DFT-PBEsol predicts that the band of the C-C stretch of CH bonded to two C and Ru (the 3rd highest in wavenumber of 5 such; one mode per cell) at the reacting site after the step RuCp2 → Ru(C5H5)* + C5H5* on bare Ru(0001) surface (1.0 nm² cell) (remark: the product may have lower forms) has an average length of the bonds undergoing the stretching vibration of 1.428 angstrom.
harmonic transition-state theory on optB88-vdW//rev-vdW-DF2 gives the AlF dissociation step on Al-terminated NiAl(100) (AlF(a) → Al(a) + F(a)) (remark: the same calculation in rev-vdW-DF2 missed its lab check on barriers) a log10(k_1/s⁻¹), forward step, T = 200 °C of 6.4, a log10(k_1/s⁻¹), forward step, T = 300 °C of 7.5, a log10(k_1/s⁻¹), forward step, T = 400 °C of 8.2, a base-10 logarithm of the per-site reverse rate constant in s⁻¹ at 300 °C and unit coverages of 5.0 and a log₁₀ of the surface reaction probability per collision from the gas phase at 300 °C of 0.0.
BEEF-vdW on rev-vdW-DF2 geometries predicts that an ordered monolayer of the alcohol C10H5F17O (R-OH → RO* + H*, R = 1H,1H,2H,2H-perfluorodecyl, H* on a surface anion) on bare rutile TiO2(110) (3.49 molecules per nm², 2 per cell) (remark: not checked against measurements; sensitive to the slab's thickness; protons moved, so the layer isn't quite the equation's product) has a reaction energy per molecule relative to the uncoated surface and gas-phase molecules (negative = favorable) of -1.73 eV.
HSE06 on r²SCAN geometries gives an In atom (neighbours O at 2.07, 2.09, 2.14 and 2.24 Å; H at 1.80 Å; nearest metal Zn at 2.92 Å; 1.8 Å from the defect) at interstitial H (charge -1; as H on metal; nearest metals In at 1.8 Å, In at 1.9 Å, Zn at 2.8 Å, Ga at 2.9 Å and Zn at 3.2 Å) in amorphous In-Ga-Zn oxide (In:Ga:Zn = 5:1:3) (remark: such values missed their lab check, which had only other elements; a learned potential made the glass; usually not the lowest form at this charge) a nuclear quadrupole interaction constant C_Q(¹¹⁵In) of -193 MHz and a η_Q of 0.14.
DFT-HSE06 gives Rh on Ga's site in InGaZnO4 (space group P2/m) (Ga and Zn ordered in rows, charge 0, spin 1, about Cs symmetry, nucleus: Zn with 4 O at 1.97 to 1.99 Å, 3.36 Å from the atom with the most spin, mean of 2 alike) a quadrupole coupling constant of ⁶⁷Zn of 5.30 MHz, a quadrupolar asymmetry parameter η_Q of 0.79, an integrated spin magnetization in the atom's Voronoi volume of 0.008 electrons, a net s-electron spin within the atom's projector augmented-wave sphere of 0.001 electrons, a p-orbital spin population in the atom's PAW sphere of 0.002 electrons and a N_d↑ − N_d↓ in the atom's PAW sphere of 0.005 electrons.
r²SCAN-D4/SMD//B3LYP-D4 predicts that SiH3-SiH3 as a silicon cluster model, Si-Si bond oxidized by HO2⁻(aq) (4 further explicit waters, etchant at 1 mol/L, multistep oxidation) (remark: this method missed its lab check) has a ΔG‡ at 25 °C (maximum rise in G from the reactants or any prior minimum) of 32.3 kJ/mol and a log10 of the reaction rate per bond in 1/s from the Eyring equation at 25 °C with 1 M etchant of 7.1.
r²SCAN+rVV10 gives (Sc, V):ZrO2, antipolar orthorhombic Pbca, Sc/(all cations) = 3.12%, V/(all cations) = 3.12% (stress-free, one quasi-random Zr30ScVO64 cell) a V per cation of 33.40 Å³.
r²SCAN+rVV10 gives In2SeTe2 monolayer, α-In2Se3 structure, selenium-indium-tellurium-indium-tellurium from the bottom (the polar form is the one with its fourfold metal below, uniform polarization reversal at fixed lattice, starting with the fourfold metal below and sixfold above, s is the path length over all atoms) (remark: not checked against measurements; rough, as the gap is nearly or fully closed) a height of the central anion layer above the metals' mean position at s = 0.4 Å of 0.44 angstrom, a height of the central anion layer above the metals' mean position at s = 0.81 Å of 0.40 angstrom, a height of the central anion layer above the metals' mean position at s = 1.22 Å of 0.33 angstrom, a height of the central anion layer above the metals' mean position at s = 1.62 Å of 0.25 angstrom, a height of the central anion layer above the metals' mean position at s = 2.03 Å of 0.16 angstrom and a height of the central anion layer above the metals' mean position at s = 2.44 Å of 0.06 angstrom.
RPBE on rescaled r²SCAN geometries predicts that an extra Br atom in amorphous Ti37Al27C36 (mean over cells, without zero-point energy) (remark: not checked against measurements; a most stable site has a host atom moved to another place, and a lower one may have been missed; a site's energy may be too low, if the glass itself settled; the glass itself settled at a site, which makes this unsure; a learned potential made the glass) has an E_sol (most stable site, per atom, vs. Br2 gas) of 0.34 eV.
optB88-vdW//rev-vdW-DF2 predicts that the surface reaction Si3H8* → SiH3SiH2SiH2* + H* on silicon-terminated tetragonal MoSi2(112) precovered with 4.0 N(CH3)2/nm² (1.24 nm² cell) (remark: the same calculation in rev-vdW-DF2 missed its lab check on clean surfaces' barriers; it binds differently on the clean surface) has a ΔΔE_TS (covered − clean, each vs. gas phase) of 0.57 eV.
rev-vdW-DF2//r²SCAN+rVV10 predicts that the reaction GaBr* + 2 F* → Ga vacancy + GaF2Br(g) at a top Ga atom (originally bonded to 5 F) on fivefold site on the (01-12) surface of GaF3 (2.01 nm² cell) (remark: not checked against measurements; a state may be metastable) has an E_des of the etch product of 3.44 eV.
RPBE gives interstitial O next to a vacancy of Ca in Al2Ca (space group Fd-3m) (remark: not checked against measurements) a defect formation energy relative to the lowest-energy O site at the Al-rich limit where a native defect becomes spontaneous of 0.45 eV, a defect formation energy relative to the lowest-energy O site at the Ca-rich limit where a native defect becomes spontaneous of 2.40 eV and a formation energy relative to the most stable O site, at the midpoint of the chemical potential range of 1.43 eV.
DFT-r2SCAN gives an O atom (bonded to 1 In and 3 Zn at 1.87 to 2.27 Å) in amorphous In-Ga-Zn oxide (In:Ga:Zn = 5:1:6) (defect-free, quenched sample 5) (remark: such values missed their lab check; a learned potential made the glass) an electric quadrupole coupling constant C_Q of the O-17 nucleus of 2.54 MHz and a η_Q of 0.18.
ωB97M-V/C-PCM//B3LYP-D4 predicts that the aqueous cleavage of the Si-O bond of Si(OH)2F-OSi(OH)3 (a cluster model of SiO2) by HF2⁻ (2 further explicit waters, etchant at 1 mol/L, associative path) (remark: this method missed its lab check) has a ΔG‡ at 25 °C (maximum rise in G from the reactants or any prior minimum) of 40.5 kJ/mol and a log10 of the reaction rate per bond in 1/s from the Eyring equation at 25 °C with 1 M etchant of 5.7.
LC-ωPBE-D3(BJ)/SMD//B3LYP-D4 gives the Si(CH2OH)(OH)2-OSiH3 + F⁻ Si-O bond-cleavage step in water, on a cluster model of a low-κ film or silane monolayer (3 further explicit waters, etchant at 1 mol/L, associative path) (remark: this method missed its lab check) a Gibbs free energy of the reactant complex relative to the separated reactants at 25 °C of 21.6 kJ/mol, a Gibbs energy of activation Δ‡G for TS1 measured from the isolated reactants (formation of the Si-F bond, 25 °C) of 43.2 kJ/mol, a free energy ΔG of the reaction intermediate referenced to infinitely separated reactants (adduct, 25 °C) of 29.2 kJ/mol, a ΔG_TS2 relative to the free reactants (Si-O breaking, T = 25 °C) of 65.1 kJ/mol and a G(product complex) − G(separated reactants) at 25 °C of 41.6 kJ/mol.
rev-vdW-DF2 gives an ordered monolayer of the phosphonic acid C7H9O3P (R-PO(OH)2 → RPO3H* + H*, R = benzyl, H* on a surface anion) on bare (0001)-oriented α-Al2O3 substrate (3.41 molecules per nm², 2 per cell) (remark: protons moved, so the layer isn't quite the equation's product; includes a rearrangement of the surface) a mean count of surface attachment bonds of 2 per molecule and an average adsorbate–substrate bond length d(O–Al) of 1.81 angstrom.
rev-vdW-DF2//r²SCAN+rVV10 predicts that 4H-SiC(11-20), clean before adsorbing 3.7 Br nm⁻² (1.07 nm² cell) (remark: r2SCAN+rVV10 missed its lab check on level shifts) has a change in the vacuum level from the unmodified surface, with potentials aligned deep in the slab of 0.40 eV.
r²SCAN ΔSCF on r²SCAN+rVV10 geometries gives a surface O atom (bonded to 2 Hf, and to Mo of the adsorbate; accepting an H bond from O; 0.3 Å below the adsorbate-free surface's top heavy atom) beside the adsorbed product of the step N-H* + MoO2Cl2 → N-MoO2Cl* + HCl on aminated m-HfO2(001) with 3.8 bridging NH2/nm² and 3.8 bridging OH/nm² (coverage 0.95 per nm²) (remark: its lab check passed, but had no case like this; the surface is metastable, as it has a lower form; the product may have lower forms) an O 1s core-level binding energy (CLBE, from the surface's pre-adsorption vacuum level, aligned to one measured peak) of 534.82 eV, an O 1s CLS relative to the substrate component of 0.11 eV, an initial-state contribution to the substrate-referenced oxygen 1s binding-energy shift of 0.14 eV and a final-state relaxation term in BE(O 1s) − BE(substrate O 1s) of -0.03 eV.
LAK with a full core hole on r²SCAN geometries gives a hydroxyl's O at interstitial H (charge +1) in amorphous InGaZnO_x (In/Ga/Zn molar ratio 4/1/1) (remark: such values missed their lab check; a learned potential made the glass; some sites aren't minima in HSE06; some sites include a lasting rearrangement of the glass) a mean O K-edge absorption onset over 30 sites (cross-section threshold 0.25 Mb, 1 eV broadening, calibrated to the measured ZnO peak) of 533.31 eV, a lowest site-resolved O K-edge NEXAFS onset (30 sites, threshold of 0.25 Mb, spectra broadened by 1 eV and calibrated to the experimental peak of ZnO) of 532.49 eV, a photon energy at which the O K-edge absorption cross-section rises to 0.25 Mb (highest of 30 sites, 1 eV broadening, calibrated on the experimental ZnO peak) of 533.97 eV, a 1σ spread in the O K-edge onset energy across 30 sites of 0.33 eV, a mean O K-edge absorption onset over the 4 sites bonded to 2 In (cross-section threshold 0.25 Mb, 1 eV broadening, calibrated to the measured ZnO peak) of 533.08 eV and a photon energy at which the O K-edge cross-section first reaches 0.25 Mb, averaged over the 4 sites bonded to 2 In and 1 Ga (1 eV broadening, calibrated to the measured ZnO peak) of 533.50 eV.
DFT-r2SCAN gives C at the Ir/TiN coincidence phase boundary with (111) planes facing each other and N-terminated TiN (one solute atom per 1.02 nm², matched at 16:13 surface cells, rotated by 13.9°, TiN strained by 0.8% and 0.8%) (remark: this method missed its lab check; an idealized interface, with no sites tried inside the TiN) a change in Griffith work of interfacial separation per solute atom (Rice-Wang, negative if embrittling), solute on the iridium fracture surface of -0.52 eV and a change in work of separation per area for cleavage that leaves the solute on iridium of -0.08 J m⁻².
LAK ΔSCF on r²SCAN geometries gives a Ga atom (neighbours O at 1.82, 1.86 and 1.90 Å; H at 1.55 Å; nearest metal Zn at 3.04 Å; 1.55 Å from the defect) at an O vacancy with one H 2.2 Å away (charge -1; as H on metal; the missing O was bonded to 1 Ga and 2 Zn; the metals nearest to the vacant site are In at 1.6 Å, In at 1.8 Å, Ga at 2.5 Å, Zn at 2.6 Å and Zn at 3.2 Å) in amorphous InGaZnO_x (In/Ga/Zn molar ratio 2/1/3) (remark: not checked against measurements; a learned potential made the glass; the structure isn't a minimum in HSE06; metals trap two of the electrons, and in HSE06 such forms are almost never as stable as charge +1; includes a lasting rearrangement of the glass; without the cell's charged background, about 0.2 eV higher per unit of positive charge) a Ga 2p binding energy relative to the average for gallium in the defect-free film of -0.23 eV.
r²SCAN+rVV10 predicts that the reaction Al-O + H2O → Al-OH + H-O of one molecule with one Al-O bond in LaAlO3 with an amorphous structure (at one 1.73 Å bond picked as typical, with the attacked Al bonded to 4 O, and the leaving O to 2 Al and 2 La at angles of 84°, 118° and 131° to the bond) (remark: not checked against measurements; a learned potential made the glass; other bonds change too; the search is unsure in glasses with a metal) has an encounter complex energy relative to the infinitely separated molecule and glass of -0.44 eV.
r²SCAN+rVV10 gives the band of the rock of CH3 bonded to Si (the 3rd highest in wavenumber of 3 such; one mode per cell) at the reacting site before the step O-SiMe3* + GaMe3 → O-GaMe2* + SiMe4 (earlier: SiMe3(NMe2) binds at O-H and loses NMe2 as HNMe2) on α-cristobalite SiO2(101) with a single-silanol density of 4.9 nm⁻² (1.6 nm² cell) (remark: such values missed their lab check in r2SCAN+rVV10; less sure, as it couples to atoms that were held) a harmonic frequency ω of 665 1/cm and a harmonic band position after H → D exchange of 501 1/cm.
TASK on r²SCAN geometries predicts that diamond (Fd-3m) with Sb_C defects at a concentration of 2.8×10²¹ cm⁻³ (site fraction 1.56%) (periodic array of neutral dopants, at the undoped r2SCAN lattice, no spin-orbit coupling) (remark: not checked against measurements) has a scattering potential of the dopant for conduction electrons (product of cell volume and r.m.s. matrix element, wave vector change 0.88 Å⁻¹, 0.00 eV from the band edge) of 44 eV Å³.